Computed values

- monoclinic NbO2Br (space group P2_1/m, monoclinic): r2SCAN+rVV10 density 4.91 g/cm³, energy above competing phases -11 meV/atom, cohesive energy 5.86 eV/atom
- CaPt3B2 (space group P6/mmm): r2SCAN density 12.81 g/cm³, energy above competing phases 105 meV/atom, cohesive energy 5.85 eV/atom, states at Fermi level 0.29 per eV per atom
- trigonal BaGaSnH (space group P3m1, trigonal): r2SCAN+rVV10 density 5.70 g/cm³, energy above competing phases -16 meV/atom, cohesive energy 3.41 eV/atom
- Y2Zn3P4 (space group P63/mmc): r2SCAN density 4.58 g/cm³
- cubic Na3BiTe4 (space group I-43m, cubic): r2SCAN+rVV10 density 5.14 g/cm³, cohesive energy 2.57 eV/atom, states at Fermi level 0.30 per eV per atom
- CsVWO6 (space group Ima2): r2SCAN density 5.80 g/cm³, energy above competing phases 0 meV/atom, cohesive energy 5.85 eV/atom
- trigonal SrIr2As2 (space group P3_221, trigonal): r2SCAN density 9.97 g/cm³, energy above competing phases -18 meV/atom, cohesive energy 5.08 eV/atom
- trigonal Sr4IrPt3 (space group P-3m1, trigonal): r2SCAN+rVV10 density 8.65 g/cm³, energy above competing phases 81 meV/atom, cohesive energy 4.86 eV/atom, states at Fermi level 0.51 per eV per atom
- rhombohedral P4O6S4 (space group R3c, rhombohedral): r2SCAN+rVV10 density 2.13 g/cm³, energy above competing phases 35 meV/atom, cohesive energy 4.46 eV/atom
- trigonal LiZn4N3 (space group P3m1, trigonal): r2SCAN density 5.93 g/cm³, energy above competing phases 21 meV/atom, cohesive energy 2.87 eV/atom
- hexagonal Mg2Zr3Bi3 (space group P6_3/mcm, hexagonal): PBE density 8.03 g/cm³, energy above competing phases 174 meV/atom, cohesive energy 3.77 eV/atom, states at Fermi level 0.85 per eV per atom
- LiBeSb (space group P63mc): r2SCAN density 4.50 g/cm³, energy above competing phases 15 meV/atom, cohesive energy 2.97 eV/atom
- monoclinic NaYGeSe4 (space group P2_1/m, monoclinic): r2SCAN density 4.48 g/cm³, cohesive energy 3.95 eV/atom
- hexagonal Sc2TlC (space group P6_3/mmc, hexagonal): r2SCAN density 6.82 g/cm³, cohesive energy 5.08 eV/atom, states at Fermi level 0.237 per eV per atom
- orthorhombic TcPd2 (space group Immm, orthorhombic): PBEsol density 12.14 g/cm³, states at Fermi level 0.89 per eV per atom
- hexagonal ScAl3C3 (space group P6_3/mmc, hexagonal): r2SCAN+rVV10 density 3.33 g/cm³, cohesive energy 6.02 eV/atom
- rhombohedral RbScTe2 (space group R-3m, rhombohedral): r2SCAN density 4.67 g/cm³, energy above competing phases -42 meV/atom, cohesive energy 3.80 eV/atom
- CuSi2P2 (space group Cm): r2SCAN density 3.32 g/cm³, cohesive energy 4.13 eV/atom, states at Fermi level 0.266 per eV per atom
- Na2Au6In5 (space group Pm-3): r2SCAN density 11.00 g/cm³, energy above competing phases 2 meV/atom, cohesive energy 3.01 eV/atom, states at Fermi level 0.26 per eV per atom
- GdIrSnH2 (space group P63/mmc): r2SCAN density 10.65 g/cm³, energy above competing phases 26 meV/atom, cohesive energy 4.45 eV/atom, states at Fermi level 0.40 per eV per atom
- Ba2CaTi3O9 (space group Pmm2): r2SCAN density 5.30 g/cm³, energy above competing phases 22 meV/atom, cohesive energy 6.45 eV/atom
- LiCa2PdH6 (space group Fm-3m): r2SCAN density 3.31 g/cm³, energy above competing phases 100 meV/atom, cohesive energy 2.87 eV/atom, states at Fermi level 0.16 per eV per atom
- orthorhombic BaAcTl2 (space group Amm2, orthorhombic), spin-paired calculation: r2SCAN density 8.25 g/cm³, cohesive energy 2.91 eV/atom, states at Fermi level 0.748 per eV per atom
- ThSe (space group P63/mmc): r2SCAN density 9.68 g/cm³, energy above competing phases 45 meV/atom, cohesive energy 5.91 eV/atom, states at Fermi level 0.81 per eV per atom [expt.: ThSe (NaCl type, Fm-3m): density = 10.16 g/cm³ (X-ray density, X-ray diffraction)]